Computed values

InNbO4 in F-43m was studied in GW (G₀W₀@HSE06), where its computed smallest valence-to-conduction band gap at the same k-point equals 7.093 eV.
Within MS-PBEl, Sr2GaSn in Amm2 is found to have a DOS within ~0.2 eV of EF of 0.357 states/eV per atom and a ⟨vF⟩ of 3.861 10⁵ m/s.
TlBiTe2 in R3m was studied in vdW-DF3-opt1 (remark: without LO-TO splitting), where its highest optical phonon frequency at Γ equals 117 cm^-1.
Within r²SCAN, InAlBP3 in Cm is found to have a computed bandgap energy of 0.87 eV.
CsKSb2STe2Se in P1 was studied in HSE06, where its computed bandgap energy equals 1.89 eV.
Within SG4, LaIr5Al2 in I4/mmm is found to have an elastic constant C33 of 341.2 GPa, an elastic constant C44 of 123.7 GPa, a Poisson's ratio (Voigt–Reuss–Hill average) of 0.278, a polycrystalline longitudinal elastic wave velocity vl of 4.898 km/s, a transverse wave speed cT in a polycrystalline solid of 2.715 km/s and a Debye temperature derived from elastic moduli of 362.7 K.
Within r²SCAN-L, SnPb4S2Te3 in Cm is found to have a conduction-band effective mass of 0.22 mₑ.
GaAl4P2As3 in I-4m2 was studied in PBEsol, where its mh* (harmonic average over directions) equals 0.249 mₑ, its isotropic shear modulus μ (Hill approximation) equals 42.86 GPa, its modulus of elasticity (Hill average) equals 108.5 GPa, its elastic constant C11 equals 143.0 GPa and its elastic constant C12 equals 31.07 GPa.
LaSnSbO6 in P312 was studied in r²SCAN+D3(BJ) (remark: doubtful: it includes the strain energy of another functional's geometry), where its formation energy equals -2.41 eV/atom.
Within r²SCAN, Ba2Ag2S2Se in C2/m (+3% biaxial strain in the (001) plane) is found to have an average volume per atom of 29.7 Å^3/atom.
Within SG4, NiAs-type BaO in P6_3/mmc (under uniaxial strain of +2.4% in the [1-100] direction) is found to have an εs of 29.3. When unstrained BaO (Fm-3m) is measured, the static permittivity is 34 (at 248 and 333 K, 600 MHz).
Within r²SCAN, ZrNi2Zn3 in P6/mmm (remark: doubtful: two programs disagree under PBEsol) is found to have a minimum optical phonon frequency ω_min at the Γ point (imaginary modes negative) of 50.00 cm^-1.
NbAu3 in P4/nmm was studied in PET-OMat-S (machine-learned potential), where its formation energy equals -0.05 eV/atom.
Within r²SCAN, BaSrAuAg in F-43m is found to have a formation energy of -0.48 eV/atom.
BaSrZrNbO6 in F-43m was studied in PBEsol+DMFT, where its computed bandgap energy equals 0.00 eV.
Within MACE-MPA-0 (machine-learned potential), SrAgZn2Al in Imm2 is found to have a formation energy of -0.24 eV/atom.